Within LDA, Hf₀.₅Zr₀.₅O₂:Gd (Pca2₁, 6.25% cation-site substitution, 1.56% of O sites vacant for charge balance) (single-domain (111) epitaxial film at -1% in-plane biaxial strain, single Hf₁₅Zr₁₅Gd₂O₆₃ SQS, 1 ∥ long axis, 3 ∥ polarization defined relative to the fluorite phase) (remark: not checked against measurements) is found to have an elastic constant C44 of 86 GPa, an elastic constant C55 of 88 GPa and an elastic constant C66 of 124 GPa.
The Vac(O)–Hᵢ complex in theta-Al₂O₃ (Cs-symmetric center with net charge -1 at a 3-coordinated oxygen position) was studied in RPBE at r²SCAN's lattice, where its mean distance from H to 2 Al neighbours (for the defect's H) equals 1.598 Å.
Within HSE06 on r²SCAN geometries, an O atom (bonded to 2 In and 2 Ga at 1.88 to 2.41 Å) in In-Ga-Zn oxide (amorphous, 2:1:1 metal atomic ratio) (sample 3, generated by quenching, no defect introduced) (remark: such values missed their lab check; a learned potential made the glass) is found to have a quadrupole coupling C_Q of ¹⁷O of -3.88 MHz.
Al₀.₇₅Sc₀.₂₅N (wurtzite), B content 8.33% of cation sites ((0001) film, -3% biaxial strain, one Al₃₂Sc₁₂B₄N₄₈ SQS) was studied in r²SCAN+rVV10, where its effective coordination number of N equals 3.2 and its mean bond length of N equals 1.816 Å.
Within r²SCAN + Boltzmann transport (3- and 4-phonon and isotope scattering), zinc blende BP (remark: only informally compared with measurements) is found to have a lattice thermal conductivity at 200 K of 940 W/(m K), a lattice thermal conductivity at 300 K of 473 W/(m K), a lattice thermal conductivity at 400 K of 312 W/(m K) and a lattice thermal conductivity at 600 K of 186 W/(m K). In the lab, BP (F-43m) shows a thermal conductivity of 500 W/(m K) (cubic, 298 K).
Within transition-state theory with Eckart tunneling on r²SCAN-D4//ωB97X-D3(BJ), the gas-phase ligand-exchange reaction MoOF₄ + Al(CH₃)₃ → MoO(CH₃)F₃ + Al(CH₃)₂F (remark: not checked against measurements; overstated, as the saddle lies below the reactants) is found to have a log10 of the rate constant in cm³ molecule⁻¹ s⁻¹ (100 °C, high-pressure limit) of -9.5, a log10 of the rate constant in cm³ molecule⁻¹ s⁻¹ (200 °C, high-pressure limit) of -9.7, a log10 of the rate constant in cm³ molecule⁻¹ s⁻¹ (300 °C, high-pressure limit) of -10.3 and a log10 of the rate constant in cm³ molecule⁻¹ s⁻¹ (400 °C, high-pressure limit) of -10.8.
The band of the umbrella of SiH3 bonded to O (mixed with the O-Si stretch of SiH3 bonded to O; the lower in wavenumber of 2 such; one mode per cell) at the reacting site after the step Hf-O-H* + SiH3(NiPr2) → Hf-O-SiH3* + HNiPr2 (earlier: HfCl4 binds at O-H and loses Cl as HCl, then H2O replaces the grafted group's Cl with OH, releasing HCl (three times)) on Q³ α-cristobalite SiO₂(101) surface (4.9 SiOH nm⁻²) (1.6 nm² per periodic cell) was studied in PBEsol (remark: not checked against measurements; the product may have lower forms), where its infrared intensity (per cell, field normal to the surface) equals 260 km/mol.
Within harmonic transition-state theory on rev-vdW-DF2, the reaction MoCp2* + H* → Mo(Cp)* + CpH* on Si-terminated tetragonal MoSi2(112) (remark: this method missed its lab check on barriers; the surface itself rearranges; the saddle is only one stage's, and another may be higher; DFT didn't follow the whole path) is found to have a log10 of the forward rate constant in s⁻¹ (200 °C, per site at unit coverages) of -0.3, a log10 of the forward rate constant in s⁻¹ (300 °C, per site at unit coverages) of 2.0, a log10 of the forward rate constant in s⁻¹ (400 °C, per site at unit coverages) of 3.6 and a log10 of the backward rate constant in s⁻¹ (300 °C, per site at unit coverages) of -14.7.
Within RPBE on rescaled r²SCAN geometries, F migration by the interstitial mechanism in TaC (Fm-3m) (at rest F takes a site of C and pushes that atom out) (remark: not checked against measurements) is found to have a migration barrier for diffusion in three dimensions (without zero-point energy) of 1.22 eV and a migration barrier for diffusion in three dimensions (with zero-point energy from r2SCAN) of 1.23 eV.
Within HSE06, F on O's site in amorphous InGaZnO4 (at an O site originally bonded to Ga at 1.81 Å, Zn at 2.00 Å, In at 2.10 Å) (remark: a learned potential made the glass; not checked against measurements; one site in one model) is found to have a reaction energy of filling the O vacancy (negative if favourable) (from ½F2, charge 0 when empty and +1 when filled, Fermi level at the conduction band minimum) of -4.18 eV and a reaction energy of filling the O vacancy (negative if favourable) (from ½F2, charge +2 when empty and +1 when filled, Fermi level at the conduction band minimum) of -4.18 eV.
An In atom (bonded to 6 O; 2.54 Å from the defect) at interstitial H (charge +1; as a hydroxyl; nearest metals Ga at 2.5 Å, In at 2.5 Å, In at 2.6 Å, Ga at 2.7 Å and In at 2.8 Å) in amorphous In-Ga-Zn oxide (In:Ga:Zn = 4:2:3) was studied in HSE06 on r²SCAN geometries (remark: such values missed their lab check, which had only other elements; a learned potential made the glass), where its quadrupole coupling C_Q of ¹¹⁵In equals -135 MHz.
Within PBEsol + non-self-consistent spin-orbit coupling on rescaled r²SCAN geometries, cubic Mo (Im3̄m) (remark: not checked against measurements) is found to have a bulk ballistic conductance per area at 300 K (along [1-1-1]) of 1.28 ×10¹⁵ S/m².